Simulation summary

1. MoPt2-type WPt2, uniaxial strain ∥ [100]: -1.5%: DFT (PBEsol) density of states within about 0.2 eV of the Fermi level 0.541 states/eV per atom, mean Fermi velocity 5.864 10⁵ m/s, energy relative to the unstrained cell 4.475 meV/atom, uniaxial stress, positive in tension -6.831 GPa
2. InAsS4 (I-4): DFT-LDA mean electron mass 0.77 electron masses